We ran r²SCAN on WPr$_2$C$_2$ (space group P4$_2$/mnm) and found that its optical dielectric constant (real part, 633 nm) is 2.3 and its imaginary permittivity ε″ at 633 nm is 16.
When Fe4GeAs3 (space group Pm) is calculated with r²SCAN, the ⟨V$_{Bader}$⟩(Fe) is 11.0 Å³, the ⟨V$_{Bader}$⟩(Ge) is 15.9 Å³ and the ⟨V$_{Bader}$⟩(As) is 17.3 Å³.